Crystal; Space group; System; Theory; E_surf [J/m2]
Ti3Fe4Ga; P4/mmm; (110) surface, 10.3 Å film; MACE-MPA-0 (machine-learned potential); 2.1